DFT results

CdPb4Se5 in I4/mmm, tetragonal / DFT (LDA) / heat of formation -0.55 eV atom⁻¹
Fe2CoPd8 in C2/m, monoclinic / SevenNet-l3i5 (machine-learned potential) (remark: without LO-TO splitting) / highest Γ-point phonon frequency 307 cm^-1